First-principles data

Within B3LYP, Ba₂LaAcO₄Br₂ in Amm2 (keeping the Ba₂LaAcO₄I₂ lattice) is found to have a calculated minimum vertical band gap of 4.691 eV and a median of the energy distribution of optical transitions of 9.617 eV.

LaCmBr₃Cl₃ in P6̄ was studied in r2SCAN+SOC, where its magnetic moment per atom equals 0.86 μB/atom.

Na₄Y₂ScInTe₈ in C2/m was studied in HSE06 (remark: doubtful: it includes the strain energy of another functional's geometry), where its heat of formation equals -1.27 eV atom⁻¹.

Within SCAN+rVV10, Mo₂TaSe₂Te₄ in P3m1 is found to have a mean density of states in a window of roughly ±0.2 eV centred on EF of 0.460 states/eV per atom.

Hf₂VTe₆ in C2/m was studied in HSEsol, where its maximum local spin moment equals 1.887 μ_B.

LiMgFeO₃ in Imm2 was studied in r2SCAN0, where its magnetic moment per atom equals 0.00 μB/atom.

Zr₂Co₆B in Fm3̄m was studied in SevenNet-0 (machine-learned potential), where its lowest optical-branch frequency at the BZ center (negative for an imaginary mode) equals 75.13 cm-1.

Within HSE06, SrNi₂Ga₂ in Fddd is found to have a calculated bandgap of 0.00 eV.